Simulation summary

According to HSE06+D3(BJ), Bi4As4Se8Te3S (space group No. 6) has a calculated bandgap energy of 0.70 eV.
According to DFT (PBEsol), AgCuO2 (space group No. 98) has a formation energy per atom of -0.36 eV atom⁻¹.
At the r2SCAN meta-GGA level, monoclinic niobium ditelluride (space group No. 12) shows an electronic density of states near the Fermi level (within about 0.4 eV) of 0.429 states/eV per atom.
At the r2SCAN meta-GGA level, a neutral yttrium vacancy in Rh4YLaSi4 (space group No. 123) (40-atom supercell, referenced to the pure elements) shows an energy of formation of 4.44 eV.